Calculated properties

PBEsol run on MgCuZnO3 in P3m1, (11-20) surface, 8.0 Å film finished: surface energy per unit area = 1.04 J/m2
SevenNet-l3i5 (machine-learned potential) run on orthorhombic GeNiRuSi in Pmn21 finished: polycrystalline shear modulus in the Voigt-Reuss-Hill approximation = 60.62 GPa, E_Hill = 164.3 GPa, Poisson's ratio (Hill) = 0.355, polycrystalline P-wave velocity = 5.855 km s⁻¹, transverse wave speed cT in a polycrystalline solid = 2.773 km s⁻¹, elastic-constant Debye temperature TD = 388.0 K
PBE run on tetragonal O2Si in I4/mcm, neutral O vacancy, supercell of 24 atoms finished: calculated largest energy gap near the Fermi level = 3.813 eV, calculated occupied-unoccupied gap = 3.813 eV [measured: undoped O2Si (α-quartz, P3121): band gap 8.9 eV]
MACE-MPA-0 (machine-learned potential) run on orthorhombic LaSi8Sr3 in C222 finished: formation energy from the elements = -0.43 eV per atom
PBEsol run on orthorhombic PdPtZn2 in Pmmm (remark: without LO-TO splitting) finished: maximum zone-center phonon frequency (no LO-TO splitting) = 214 cm⁻¹
r²SCAN run on alpha-O2Pt in P-3m1, freestanding sheet, 2L finished: valence band maximum below the vacuum level = 7.26 eV
MACE-MPA-0 (machine-learned potential) run on GaAlIn2O6 in Pm finished: cell volume per atom = 12.2 Å^3/atom
PBE run on (10-10) rhombohedral C2HfZr surface in R-3m, 5.7-Å-thick slab finished: density of electronic states g(E) within roughly 0.2 eV on either side of the Fermi level = 0.640 states/eV per atom
LDA run on K4HgP2 in R-3m, Ba substituting for K (9-fold site), under +0.8% of biaxial strain in the (0001) plane, 25% Ba (remark: doubtful) finished: net magnetic moment of the simulation cell (spin only) = 0.000 μ_B, largest single-site spin moment (m_max) = 0.000 μ_B
PBEsol run on trigonal CGe7 in P3m1, neutral C vacancy, C-rich limit, 32-atom supercell finished: formation energy = -2.19 eV
WC run on chalcopyrite CdSnAs2 in I-42d, (110) surface, 8.7 Å film finished: E_vac − E_CBM = 4.16 eV [measured: CdSnAs2 (I-42d): electron affinity 4.9 eV]
PBE+D3(BJ) run on trigonal Se2V in P-3m1, freestanding sheet, 1-layer slab (remark: not the ground state) finished: magnetization M = 0.19 Bohr magnetons per atom